First-principles data

Task: estimate the MN15 result for tetragonal Ge1 P4 Sn1 Zn2 (I-4) (+1.2% shear, axes [100] and [001]).
Answer: calculated smallest direct gap 3.172 eV

Task: estimate the r2SCAN result for tetragonal Ba2 Bi1 Sn1 (P4/mmm).
Answer: lattice constant a 5.557 Å, lattice constant c 4.908 Å, density 6.601 g/cm³, mean distance to the nearest neighbour 3.707 Å and mean distance from Ba to its 12 nearest neighbours 3.781 Å

Task: estimate the SG4 result for trigonal As1 Bi1 Ca1 O6 (P312) (under biaxial strain of +0.5% in the (11-20) plane).
Answer: calculated smallest direct gap 1.949 eV

Task: estimate the HSE06 result for FrRb2TaO4 (I-42m) (-2% biaxial strain in the (001) plane).
Answer: calculated smallest direct gap 4.851 eV

Task: estimate the SevenNet-0 (machine-learned potential) result for rhombohedral Ag1 Cu2 Sn4 (R-3m).
Answer: volume 22.0 Å³ per atom

Q: What does PBEsol+D3(BJ) give for AgSbF6 (R-3) (remark: without LO-TO splitting)?
A: The highest zone-center phonon frequency is 585 cm⁻¹.

Task: estimate the PBEsol result for CaLaIrIn (Amm2) (remark: without LO-TO splitting).
Answer: highest zone-center phonon frequency 179 cm⁻¹

Q: What does PBEsol give for orthorhombic Au2 Ni1 Zn1 (Pmmm)?
A: The volume is 14.4 Å³ per atom.

Task: estimate the HLE17 result for rhombohedral Al1 In1 O3 (R3m) (remark: doubtful).
Answer: hole mass (harmonic mean over directions) 1.871 m_e

Q: What does v2-sregTM give for cubic Ni1 Pd2 Sn1 (Fm-3m)?
A: The density of states within about 0.2 eV of the Fermi level is 0.584 states/eV per atom and the mean Fermi velocity is 5.935 10⁵ m/s.

Q: What does r2SCAN give for Zn2Al (Fm-3m)?
A: The calculated band gap is 0.00 eV.

Q: What does r2SCAN give for orthorhombic As1 Ga1 In3 P3 (Amm2) (remark: without LO-TO splitting)?
A: The highest zone-center phonon frequency is 338 cm⁻¹.

Task: estimate the PET-MAD-S 1.6 (machine-learned potential) result for cubic Cu1 Li1 Mg1 Zn1 (F-43m).
Answer: formation energy -0.05 eV per atom

Task: estimate the HSE06 result for palmierite-type Ba3P2O8.
Answer: calculated smallest direct gap 7.027 eV

Task: estimate the r2SCAN result for ZrNi2Si2 (I4/mmm) (+1.5% uniaxial strain along [001]).
Answer: density of states within about 0.2 eV of the Fermi level 0.585 states/eV per atom, Drude plasma energy (mean over directions) 5.222 eV, Drude plasma energy (in the basal plane) 4.521 eV, Drude plasma energy (along c) 6.398 eV, resistivity times mean free path, ρλ (mean over directions) 9.845 10⁻¹⁶ Ω m² and resistivity times mean free path, ρλ (in the basal plane) 11.99 10⁻¹⁶ Ω m²

Task: estimate the HSE06 result for trigonal Cu2 La1 O4 Y1 (P-3m1) (periodic 1/1 multilayer).
Answer: calculated band gap 3.94 eV

Task: estimate the r2SCAN result for cubic Al1 Cu1 Pt1 Ti1 (F-43m).
Answer: density of states within about 0.2 eV of the Fermi level 0.357 states/eV per atom, mean Fermi velocity 2.719 10⁵ m/s, shear modulus (Hill average) 47.83 GPa, Young's modulus (Hill average) 131.8 GPa, elastic constant C11 200.5 GPa and elastic constant C12 169.9 GPa

Task: estimate the LDA result for trigonal cobalt(II) metaphosphate (CoP2O6) (P-31m) (remark: not the ground state).
Answer: largest spin moment on one atom 2.555 μB

Task: estimate the HLE16 result for rhombohedral Ge1 O3 Sn1 (R3).
Answer: mean electron effective mass 0.95 electron masses

Q: What does r2SCAN give for corundum-type manganic oxide?
A: The lowest optical phonon at the zone centre (negative if imaginary) is -286.0 cm⁻¹.

Task: estimate the r2SCAN result for tetragonal Nb1 Ru3 Si2 (P4/mmm).
Answer: density of states within about 0.2 eV of the Fermi level 0.514 states/eV per atom, Drude plasma energy (mean over directions) 5.857 eV, Drude plasma energy (in the basal plane) 6.790 eV, Drude plasma energy (along c) 3.274 eV, resistivity times mean free path, ρλ (mean over directions) 9.122 10⁻¹⁶ Ω m² and resistivity times mean free path, ρλ (in the basal plane) 6.715 10⁻¹⁶ Ω m²

Q: What does SevenNet-0 (machine-learned potential) give for monoclinic Au1 La1 Se2 (C2/m) (under biaxial strain of -1% in the (001) plane)?
A: The volume is 30.6 Å³ per atom.

Task: estimate the PET-OMat-S (machine-learned potential) result for cubic Cu1 Li1 Te1 (F-43m).
Answer: bulk modulus 47 GPa

Task: estimate the r2SCAN result for orthorhombic Br3 Cl1 Ge1 Rb2 (Immm) (remark: without LO-TO splitting).
Answer: highest zone-center phonon frequency 125 cm⁻¹

Task: estimate the MACE-MPA-0 (machine-learned potential) result for Cd2Zn5Te7 (R3m).
Answer: formation energy -0.48 eV per atom

Q: What does BEEF-vdW give for monoclinic Sc1 Se2 (C2/m)?
A: The density of states within about 0.4 eV of the Fermi level is 0.349 states/eV per atom.

Task: estimate the EAM (force field) result for Al3Cu2Ni (Imma).
Answer: highest zone-centre vibration of the computed cell 312.8 cm⁻¹ and energy of mixing from AlCu and AlNi in the P6/mmm structure 2.577 meV/atom

Task: estimate the r²SCANh+SOC result for Na3AsS4 (Pmn21).
Answer: volume 26.9 Å³ per atom

Q: What does r2SCAN give for RbICl (P-1)?
A: The formation energy is -1.57 eV per atom.

Task: estimate the OFR2 result for monoclinic C1 Ga1 Mn2 (C2/m).
Answer: net magnetic moment 1.15 μB per atom

Q: What does r2SCAN give for tetragonal In5 N6 Sc1 (P-4m2)?
A: The mean electron effective mass is 0.09 electron masses.

Task: estimate the GW (G0W0 from r²SCAN) result for orthorhombic O8 Pb1 Si1 Sn2 (Imm2) (keeping the Sn2GeSiO8 lattice).
Answer: calculated smallest direct gap 3.329 eV